{"formula": "GaP (F-43m) with O on 3.12% of the P sites (7.7×10²⁰ cm⁻³)", "case": "periodic array of neutral dopants, at the undoped r2SCAN lattice, site symmetry -43m", "xc": "r²SCAN", "remark": "not checked against measurements", "⟨dNN⟩ around O [Å]": 2.150, "off-centre displacement of oxygen [Å]": 0.00, "average nearest-neighbor distance of the replaced atom in the undoped crystal [Å]": 2.361}